Formula & Symmetry & Functional & Result \\
\hline
CuPS3 & P4_2/mnm, tetragonal & r²SCAN & electron DOS effective mass 4.4 m₀; electron effective density of states (Nc) at 300 K 2.4e+20 cm⁻³; energy separation between the two lowest conduction bands 0.00 eV; effective mass (holes) 1.9 m₀; effective hole mass for density of states calculations 4.2 m₀; effective density of states at the valence band edge at 300 K 2.2e+20 cm⁻³ \\
PaIBr2 & Imm2, orthorhombic & r2SCAN+rVV10 & electron DOS effective mass 2.5 m₀; electron effective density of states (Nc) at 300 K 1e+20 cm⁻³; energy difference from the first conduction band to the next with the same spin 0.00 eV; effective mass (holes) 41 m₀; effective hole mass for density of states calculations 15 m₀; effective density of states at the valence band edge at 300 K 1.5e+21 cm⁻³ \\
C10H20Cl2N2O2Si2 & P2_1/c, monoclinic & r2SCAN+rVV10 & electron DOS effective mass 15 m₀; electron effective density of states (Nc) at 300 K 1.4e+21 cm⁻³; energy separation between the two lowest conduction bands 0.00 eV; effective mass (holes) 3.9 m₀; effective hole mass for density of states calculations 4.7 m₀; effective density of states at the valence band edge at 300 K 2.6e+20 cm⁻³ \\
CsTb2Ag3Te5 & Cmcm, orthorhombic & r2SCAN+rVV10 & electron DOS effective mass 0.75 m₀; electron effective density of states (Nc) at 300 K 1.6e+19 cm⁻³; energy separation between the two lowest conduction bands 0.00 eV; effective mass (holes) 0.38 m₀; effective hole mass for density of states calculations 0.49 m₀; effective density of states at the valence band edge at 300 K 8.5e+18 cm⁻³ \\
Cs5S3 & I4/m, tetragonal & r2SCAN+rVV10 & electron DOS effective mass 5.1 m₀; electron effective density of states (Nc) at 300 K 2.9e+20 cm⁻³; energy separation between the two lowest conduction bands 1.66 eV; effective mass (holes) 3.0 m₀; effective hole mass for density of states calculations 7.3 m₀; effective density of states at the valence band edge at 300 K 5e+20 cm⁻³ \\
CsRb2Bi2Br9 & P-3m1 & r2SCAN+rVV10 & electron DOS effective mass 0.42 m₀; electron effective density of states (Nc) at 300 K 6.8e+18 cm⁻³; energy separation between the two lowest conduction bands 0.47 eV; effective mass (holes) 1.2 m₀; effective hole mass for density of states calculations 3.0 m₀; effective density of states at the valence band edge at 300 K 1.3e+20 cm⁻³ \\
barium hafnium sulfide & R-3c, rhombohedral & r²SCAN & electron DOS effective mass 1.1 m₀; electron effective density of states (Nc) at 300 K 2.9e+19 cm⁻³; energy separation between the two lowest conduction bands 0.00 eV; effective mass (holes) 1.3 m₀; effective hole mass for density of states calculations 3.3 m₀; effective density of states at the valence band edge at 300 K 1.5e+20 cm⁻³ \\
Ga2TiO5 & C2/c & r²SCAN & electron DOS effective mass 3.6 m₀; electron effective density of states (Nc) at 300 K 1.7e+20 cm⁻³; energy separation between the two lowest conduction bands 0.51 eV; effective mass (holes) 2.1 m₀; effective hole mass for density of states calculations 5.0 m₀; effective density of states at the valence band edge at 300 K 2.8e+20 cm⁻³ \\
MnPaAsO6 & P-31c, trigonal & r2SCAN+U & electron DOS effective mass 12 m₀; electron effective density of states (Nc) at 300 K 1.1e+21 cm⁻³; energy difference from the first conduction band to the next with the same spin 0.00 eV; effective mass (holes) 3.1 m₀; effective hole mass for density of states calculations 7.4 m₀; effective density of states at the valence band edge at 300 K 5e+20 cm⁻³ \\
orthorhombic barium disilicate & - & r²SCAN & electron DOS effective mass 0.48 m₀; electron effective density of states (Nc) at 300 K 8.5e+18 cm⁻³; energy separation between the two lowest conduction bands 0.73 eV; effective mass (holes) 4.2 m₀; effective hole mass for density of states calculations 8.1 m₀; effective density of states at the valence band edge at 300 K 5.8e+20 cm⁻³ \\
Sn2GeSe3 & P3m1 & r2SCAN+rVV10 & electron DOS effective mass 0.85 m₀; electron effective density of states (Nc) at 300 K 2e+19 cm⁻³; energy separation between the two lowest conduction bands 0.83 eV; effective mass (holes) 0.20 m₀; effective hole mass for density of states calculations 0.93 m₀; effective density of states at the valence band edge at 300 K 2.2e+19 cm⁻³ \\
Fr2YAgF6 & Fm-3m & r²SCAN & electron DOS effective mass 0.47 m₀; electron effective density of states (Nc) at 300 K 8.1e+18 cm⁻³; energy separation between the two lowest conduction bands 2.65 eV; effective mass (holes) 4.5 m₀; effective hole mass for density of states calculations 22 m₀; effective density of states at the valence band edge at 300 K 2.5e+21 cm⁻³ \\
K2PdBrF3 & Amm2, orthorhombic & r²SCAN & electron DOS effective mass 2.3 m₀; electron effective density of states (Nc) at 300 K 8.6e+19 cm⁻³; energy separation between the two lowest conduction bands 3.53 eV; effective mass (holes) 1.8 m₀; effective hole mass for density of states calculations 6.7 m₀; effective density of states at the valence band edge at 300 K 4.4e+20 cm⁻³ \\
SrLaMnTiO6 & P1, triclinic & r2SCAN+U & electron DOS effective mass 3.3 m₀; electron effective density of states (Nc) at 300 K 1.5e+20 cm⁻³; energy difference from the first conduction band to the next with the same spin 0.32 eV; effective mass (holes) 1.8 m₀; effective hole mass for density of states calculations 2.9 m₀; effective density of states at the valence band edge at 300 K 1.3e+20 cm⁻³ \\
BaGa2Sb2O7 & R32, rhombohedral & r²SCAN & electron DOS effective mass 3.5 m₀; electron effective density of states (Nc) at 300 K 1.7e+20 cm⁻³; energy separation between the two lowest conduction bands 1.07 eV; effective mass (holes) 1.9 m₀; effective hole mass for density of states calculations 2.0 m₀; effective density of states at the valence band edge at 300 K 7.1e+19 cm⁻³ \\
BaCl2·H2O & Pnma, orthorhombic & r²SCAN & electron DOS effective mass 0.45 m₀; electron effective density of states (Nc) at 300 K 7.6e+18 cm⁻³; energy separation between the two lowest conduction bands 0.07 eV; effective mass (holes) 2.5 m₀; effective hole mass for density of states calculations 2.5 m₀; effective density of states at the valence band edge at 300 K 9.9e+19 cm⁻³ \\